DFT results

When ScAlRh2 [No. 225] is calculated with r2SCAN, the volumetric mass density is 7.803 g/cm^3, the nearest-neighbor distance averaged over all atoms is 2.677 Å, the unit-cell parameter a is 6.183 Å and the average distance from the Al site to its 8 nearest neighbors is 2.677 Å.

When ordered MgZn2Sb0.5As1.5 [No. 8] is calculated with PBEsol, the volumetric mass density is 5.507 g/cm^3, the nearest-neighbor distance averaged over all atoms is 2.573 Å, the unit-cell parameter a is 15.31 Å, the cell parameter along the b axis is 4.089 Å, the cell length c is 7.120 Å and the conventional-cell β is 117.3 degrees.

When unstrained CaO (Fm-3m) is measured, the density is 3.4 g/cm³ (298 K). When rocksalt CaO (-0.8% uniaxial strain along [110]) is calculated with r2SCAN, the volumetric mass density is 3.394 g/cm^3, the nearest-neighbor distance averaged over all atoms is 2.390 Å, the shortest bond length from Ca to its first coordination sphere is 2.390 Å, the distance from Ca to its farthest first-shell neighbor is 2.401 Å and the mean transverse strain ε_trans is 0.176 %.

We ran r2SCAN on SrAuGa3 [No. 107] and found that its volumetric mass density is 7.786 g/cm^3, its nearest-neighbor distance averaged over all atoms is 2.744 Å, its unit-cell parameter a is 4.349 Å, its cell length c is 11.14 Å and its average distance from the Au site to its 5 nearest neighbors is 2.618 Å.